Computed values

formula & space group & system & theory & mean-field Curie temperature from linear-response theory [K] & paramagnetic Curie temperature θ$_{p}$ from linear-response theory [K] & spin-wave bandwidth (linear response) [meV] & spin wave stiffness coefficient calculated by the linear-response method [meV Å²] \\
\hline
Co8Se3S13 & R3 & transition: Curie & r²SCAN linear response & 506 & 502 & 366 & 1045 \\